Calculated properties

Calculations on O_{P}–V_{Ga} in 3C-GaP (charge -1, spin 1/2, about C1 symmetry, nucleus: Ga with 4 P at 2.33 to 2.38 Å, 2.33 Å from the atom with the most spin) with HSE06 (remark: the isotropic part lacks core polarization) yield a smallest-magnitude principal value of the ⁶⁹Ga hyperfine tensor of -36.0 MHz, an intermediate-magnitude principal value of the ⁶⁹Ga hyperfine tensor of -41.3 MHz and a ⁶⁹Ga principal hyperfine coupling constant (largest in magnitude) of -43.4 MHz. Calculations on the oxidation of the Si–Ge bond in the SiGe cluster model Si(GeH3)(OH)2-GeH3 by H2O2 in aqueous solution (reactants plus 2 explicit H2O, etchant conc. 1 M, multistep oxidative route) with ωB97M-V/SMD//B3LYP-D4 (remark: this method missed its lab check; the change with temperature is unreliable; a lower path may exist; ωB97M-V's barriers for Ge and SiGe are far above those from measured etch rates) yield an activation free energy at 80 °C (largest rise from the reactants or any earlier minimum) of 111.5 kJ/mol and a base-10 logarithm of the per-bond Eyring rate in s⁻¹ at 80 °C and an etchant concentration of 1 mol L⁻¹ of -3.6. Calculations on the second transition state in the aqueous cleavage of the Hf-O bond of Hf(OSiH3)2(OH)-OSiH3 (a cluster model of a silicate of Hf) by F⁻ (3 further explicit waters, etchant at 1 mol/L, a path on which the metal first binds the new group; at this point: 2 H transfers) with B3LYP-D4/C-PCM yield a Hf–O distance to the leaving group of 2.243 Å and a magnitude of the imaginary vibrational frequency of 1096 1/cm. With rev-vdW-DF2, we obtain for the reaction AlH3(N(CH3)3)* → AlH2(N(CH3)3)* + H* on Al/Ir-terminated IrAl(110) precovered with 9.8 F per nm² (periodic surface cell of 1.02 square nanometres) (remark: this method missed its lab check on clean surfaces' barriers; the surface itself rearranges; a bond is so stretched that an adsorbate may be little more than its pieces; the layer rearranges into a lower form than its reference; it may split as it lands; the layer has a lower arrangement that the search missed; counts from the reactant's rearranged layer; the top may be too high, as its layer is in a higher form than the reactant's; the search may have missed a lower arrangement of the layer; may include a further rebuilding of the surface) an activation energy (Ea) relative to the adsorbed reactant state of 0.42 eV. Calculations on aqueous Si–N bond breaking in Si(NHSiH3)2F–NHSiH3 (model cluster for silicon nitride) by HOAc (microsolvated by 3 extra waters, 1 mol/L etchant, associative route) with LC-ωPBE-D3(BJ)/SMD//B3LYP-D4 (remark: this method missed its lab check; the change with temperature is unreliable; ωB97M-V's Si-N barriers are far below those from measured etch rates) yield a base-10 logarithm of the per-bond Eyring rate in s⁻¹ at 80 °C and an etchant concentration of 1 mol L⁻¹ of 3.0. Calculations on an In dangling bond (back-bonded to two P and one O) near the Al2O3/In-terminated InP(001) interface (0.5 Å into the InP from interface 1, the upper cation-terminated (001) face of InP against Al2O3, total charge 0, reaction: In• + HCl → In-Cl + H) with HSE06 (remark: one path at one site in one model; the released atom ends up bonded, not free; a higher saddle may be missing; not checked against measurements) yield an Ea,fwd of 0.64 eV. With r2SCAN ΔSCF on r2SCAN+rVV10 geometries, we obtain for a C atom (in C3H9OSi; bonded to 3 H and Si; C-Si 1.88 Å) of reacted SiMe3(OH) (split into C3H9OSi (on Hf) and H (on O)) on bare monoclinic HfO2(-111) (coverage 0.76 per nm²) (remark: not checked against measurements; other products may be lower) a core-level C 1s binding-energy shift (relative to C bonded to 3 H and Si in gaseous SiMe3(OH)) of -0.84 eV, an initial-state part of the C 1s shift (relative to C bonded to 3 H and Si in gaseous SiMe3(OH)) of 0.55 eV and a final-state (screening) part of the C 1s shift (relative to C bonded to 3 H and Si in gaseous SiMe3(OH)) of -1.39 eV. Calculations on Ta_{Hf}–V_{O} in ordered Hf0.5Zr0.5O2 (Pc, monoclinic) (polar orthorhombic phase, Hf and Zr in alternate (001) planes, charge -2, spin 1/2, on the O site with 1 Hf and 2 Zr at a mean 2.11 Å, about C1 symmetry, nucleus: O with 2 Zr at 2.03 to 2.16 Å and 1 Hf at 2.09 Å, 3.61 Å from the atom with the most spin) with DD-PBE0 on HSE06 geometries (remark: the sign means little, as η is near 1) yield a nuclear quadrupole coupling constant of ¹⁷O of 1.12 MHz. Calculations on a C atom (in C2H5Zn; bonded to 3 H and C) of the adsorbed product of the step O-H* + ZnEt2 → O-ZnEt* + C2H6 on chlorinated α-Al2O3(0001), with 5.1 terminal Cl and 5.1 bridging OH per nm² (areal coverage of 0.73 per square nanometer) with r2SCAN on r2SCAN+rVV10 geometries (remark: the product may have lower forms) yield a ground-state q_Bader(C) of 0.02 e, a Q_Bader of C (final state, incl. core-hole charge) of -1.12 e and a ΔN_Bader of the adsorbate (core-hole state minus ground state, overestimates charge transfer) of 0.14. Calculations on an O atom (bonded to 1 In, 1 Ga and 1 Zn at 1.82 to 2.07 Å) (the lower in coupling of 2 such) in a-InGaZnO4 obtained at a quenching rate of 3 K ps⁻¹ (defect-free quenched configuration #6) with r2SCAN with semicore states (remark: such values missed their lab check; a learned potential made the glass) yield an oxygen-17 quadrupolar coupling C_Q of 4.72 MHz. With rev-vdW-DF2, we obtain for the band of the C-C stretch of CH bonded to two C and Ru (the 3rd highest in wavenumber of 3 such; 3 modes per cell) at the reacting site after the step RuCp2 → C10H9Ru* + H* (RuCp2 dissociates at a C-H bond of a ring) on Ru(0001) with 0.25 ML of O in hcp hollows, (2×2) (slab model with a cell area of 1.0 nm²) (remark: such values missed their lab check in r2SCAN+rVV10; the product may have lower forms) an intensity-weighted mean harmonic frequency of 1087 1/cm. Calculations on the band of the torsion of OH bonded to Si (2 modes per cell) at the reacting site after the step O-H* + Hf(OMe)4 → O-Hf(OMe)3* + MeOH on hydroxylated α-cristobalite SiO2(101) (single silanols, 4.9 OH/nm²) (slab model with a cell area of 1.6 nm²) with PBEsol (remark: not checked against measurements; the product may have lower forms) yield an absolute IR intensity A per cell (E-field perpendicular to the surface) of 21 km/mol. With ωB97M-V/SMD//B3LYP-D4, we obtain for the second saddle point on the path by which F⁻ cleaves the Ge–Sn bond of the GeSn model compound GeH2(OH)-SnH3 in water (3 further explicit waters, etchant at 1 mol/L, direct path with no adduct; at this point: H transfer) a central Ge atomic charge (IAO) of 1.19 e and a partial charge on the leaving tin from intrinsic atomic orbital analysis of 0.22 e. With rev-vdW-DF2, we obtain for SiH2I2/Si-terminated CoSi2(111) with an Co precoverage of 5.4 nm⁻² (periodic surface cell of 1.12 square nanometres) (remark: an adsorbed state may be short-lived; it may split as it lands) a Bader charge on the adsorbate (net) of -0.09 e, a work function change upon adsorption, ΔΦ of -0.09 eV and a top harmonic vibrational frequency of the adsorbed species of 2101 1/cm. Calculations on N_{i}–V_{Al} in Al1 Pt1 (P2_13, cubic) with r2SCAN (remark: only metastable, as the same atoms are lower as a pair; another form has nearly the same energy) yield a relaxation volume V_rel calculated with a supercell of 216 lattice sites of 2.3 Å3, a distance from the point-defect atom to the closest aluminum atom of 1.93 Å, a d(N–vac) of 1.91 Å and a Bader net charge of the nitrogen atom forming the defect of -1.49 e. With TASK, we obtain for an H interstitial near where Al2SiO5 meets the (0001) face of GaN (depth 2.8 Å in amorphous Al2SiO5 from interface 2 (N-polar (000-1) GaN/a-Al2SiO5), q = +1: bonded to 1 O, q = -1: bonded to 1 Al) (remark: one site in one model; a metastable level in HSE06; its depth differs with its charge; the same calculation in HSE06 missed its lab check) an ε(0/-1) − E_VBM, GaN of 0.32 eV. With PBEsol, we obtain for the band of the C-C stretch of CH3 bonded to C (mixed with the rock of CH3 bonded to C; the 3rd highest in wavenumber of 3 such; one mode per cell) at the reacting site after the step O-H* + Hf(NEtMe)4 → O-Hf(NEtMe)3* + HNEtMe on germanium (100)-(2×1) surface with one OH group and one hydrogen atom per dimer and the groups lined up on one side of the row (slab model with a cell area of 1.3 nm²) (remark: not checked against measurements; the product may have lower forms) an absolute IR intensity A per cell (E-field perpendicular to the surface) of 5.3 km/mol. Calculations on polar orthorhombic (Pca21) ZrO2 with Ba on 3.12% of the cation sites and Mo on 3.12% of the cation sites (stress-free, one quasi-random Zr30BaMoO64 cell, single domain, axis 1 the long one and 3 along the polarization as counted from fluorite) with LDA (remark: not checked against measurements) yield a d33,f of a substrate-clamped film along the c axis of -6.64 pm/V. With PBEsol + Landauer transport, we obtain for S impurity at the bcc W Σ5 (310)[001] symmetric tilt GB (interstitial solute, areal density 6.3 nm⁻²) (remark: the same calculation in r2SCAN missed its lab check on pure metals' clean boundaries; the solute changed the boundary's structure; may not be converged) a change in specific resistance relative to the clean grain boundary of 1.05 fΩ m², a specific resistance of 2.08 fΩ m², a mean electron reflectance of 66.4 % and a G/A (Landauer) of 0.3194 ×10¹⁵ S/m². Calculations on Re on Ga's site in β-Ga2O3 (C2/m) (charge +1, spin 3/2, on the Ga site with 6 O at a mean 2.00 Å, about Cs symmetry, nucleus: Ga with 4 O at 1.82 to 1.89 Å, 3.37 Å from the atom with the most spin) with HSE06 (remark: the isotropic part lacks core polarization) yield a smallest-magnitude principal value of the ⁶⁹Ga hyperfine tensor of 15.2 MHz, an intermediate-magnitude principal value of the ⁶⁹Ga hyperfine tensor of 15.3 MHz and a ⁶⁹Ga principal hyperfine coupling constant (largest in magnitude) of 18.5 MHz. With r2SCAN, we obtain for an extra Rh atom in amorphous Sc2O3 (charge +2, mean over cells' lowest sites) (remark: this method missed its lab check; a learned potential made the glass) a shortest Rh–X distance (X = any atom) of 1.95 Å. Calculations on the recoil ejection of F from the surface of initially bare Mo(100), then modified (added F: 1.3 per nm²) (kick along the outward normal to the F atom, which has 2 F-Mo bonds to the surface and is outermost, 0.79 nm² cell at 0 K) with r2SCAN molecular dynamics (remark: this method missed its lab check on differences between elements' cohesive energies; the fragment may still share charge with the slab where its flight was stopped; from the kinematics of one elastic head-on hit from behind, so not a sputtering threshold) yield a minimum He ion energy needed to transfer the threshold recoil energy of 9.77 eV, a minimum Ne ion energy needed to transfer the threshold recoil energy of 5.62 eV, a minimum Ar ion energy needed to transfer the threshold recoil energy of 6.43 eV, a minimum Kr ion energy needed to transfer the threshold recoil energy of 9.33 eV, a minimum Xe ion energy needed to transfer the threshold recoil energy of 12.7 eV and a threshold electron energy for knock-on ejection of 46.5 keV. Calculations on WS2 (2H polytype, P63/mmc) containing 7.7×10²⁰ Si atoms per cm³ on 2.08% of its S lattice sites (layered crystal in bulk form, ordered neutral dopants, lattice vectors from the r2SCAN+rVV10-relaxed undoped crystal) with r2SCAN+rVV10 (remark: not checked against measurements) yield an average linear lattice strain if the cell were allowed to relax of -0.161 %, a c-axis strain εc for an unconstrained cell of -1.027 %, a basal-plane strain upon cell relaxation of 0.272 %, a ratio of linear lattice strain to dopant concentration, ε/N of -2.10 Å3 and a theoretical bandgap variation arising from impurity-induced lattice strain alone of -0.057 eV. With DD-r2SCAN, we obtain for P_{C}–Sc_{Si} in 4H-SiC (P6_3mc, hexagonal) (charge-state-specific ground-state geometry) (remark: not checked against measurements) a (+1/0) donor level above the valence band of 0.51 eV, a d(ET − EV)/dp, +1/0 level of 4 meV/GPa and a pressure coefficient of the energy separation from the (+1/0) level up to the CBM of -1 meV/GPa. Calculations on the aqueous cleavage of the Si-Si bond of Si(OSiH3)(SiH3)(OH)-SiH3 (a cluster model of silicon with oxygen) by F⁻ (microsolvated by 3 extra waters, 1 mol/L etchant, associative route) with DLPNO-CCSD(T)/CBS//B3LYP-D4 plus ωB97M-V/SMD solvation (remark: this method missed its lab check; no saddle was found, so a constrained structure stands in for it; in ωB97M-V/SMD it lies below a neighboring minimum, so is no barrier from that side) yield a relative Gibbs energy of TS1 (Si-F formation, 25 °C, separated reactants taken as zero) of 28.5 kJ/mol. With optB88-vdW on rev-vdW-DF2 geometries, we obtain for an ordered monolayer of the carboxylic acid C7H6O2 (R-COOH → RCOO* + ½ H2, R = phenyl) on pristine Ag(111) (molecular coverage 4.63 nm⁻², 2 per periodic cell) (remark: this kind of calculation missed its lab check; such changes were mostly too negative; noisy by about 0.05 eV) a change in work function after coating (Δφ) of -0.75 eV. Calculations on a freestanding 1.7-nm-thick (10-10)-oriented thin film of Co (P6_3/mmc, hexagonal) (16-atomic-layer slab, Co-terminated on both sides with an unrelaxed first interlayer spacing of 0.71 Å) with r2SCAN on rescaled PBEsol geometries (remark: not checked against measurements) yield a formation energy per atom relative to the parent bulk crystal at 0 K of 0.181 eV atom⁻¹ and a surface excess energy based on nominal area at 0 K of 2.34 J m⁻². Calculations on an O atom (bonded to 2 In and 1 Ga; 3.28 Å from the defect) at an O vacancy (charge 0; the missing O was bonded to 2 In and 2 Ga; nearest metals Ga at 1.7 Å, In at 1.9 Å, Ga at 2.6 Å, In at 2.7 Å and Ga at 3.6 Å) in amorphous mixed oxide of indium, gallium and zinc in the atomic proportions 2:3:1 with LAK on r2SCAN geometries (remark: such values missed their lab check; a learned potential made the glass) yield an oxygen-17 quadrupolar coupling C_Q of 5.00 MHz. With RPBE//rev-vdW-DF2, we obtain for the reaction HfHNF* → HfHN* + F* on Hf/N-terminated HfN(100) (remark: this method puts whole depositions too far uphill) a ΔE_rxn (species adsorbed separately) of 0.34 eV. Calculations on a Ge_{Pt} center in Al2 Pt1 (Fm-3m, cubic) (chemical-potential range limited by precipitation of the pure elements or by vacancies forming spontaneously, without other compounds as competing phases) with RPBE on r2SCAN geometries (remark: not checked against measurements) yield a defect formation energy of dissolved Ge, Pt-rich chemical potentials, bulk Ge reference of 2.01 eV and a defect formation energy of dissolved Ge, Al-rich chemical potentials, bulk Ge reference of -0.63 eV. With optB88-vdW//rev-vdW-DF2, we obtain for the reaction Ru(dmbd)* → Ru(CH3C(CH)C(CH2)CH3)* + H* on Ru/Si-terminated CsCl-type RuSi(110) precovered with 14.4 Si per nm² (0.97 nm² cell, dmbd: 2,3-dimethylbutadiene) (remark: the same calculation in rev-vdW-DF2 missed its lab check on clean surfaces' barriers; the barrier may be too high, as the path starts above the reactants' lowest state; the surface itself rearranges; the layer rearranges into a higher form than its reference, and a lower one may exist; the barrier may be too low, as DFT didn't follow the whole path; it binds differently on the clean surface) an ETS(covered) − ETS(clean), both relative to the gas phase of -0.39 eV. With RPBE//r2SCAN+rVV10, we obtain for the reaction Mg(C5H5)2(g) → MgC5H5* + C5H5* (dissociative adsorption; MgC5H5 goes to the N atom and C5H5 to the Ga atom) at two top atoms that face each other across a trough (bare Ga and bare N) on clean (10-10)-oriented GaN surface (1.32 nm² simulation cell) (remark: not checked against measurements) a reaction energy ΔE, separated reactants → product of -0.42 eV.